Computed values

r2SCAN meta-GGA predicts that H at the (10-13)[1-210] symmetric tilt grain boundary in hcp Ru (most stable site, one solute atom per 0.67 nm²) has a d_min(H-Ru) at the H solute of 1.92 Å, a H solute charge from Bader analysis of -0.20 e and a V_Voronoi of the H solute of 8.5 Å^3.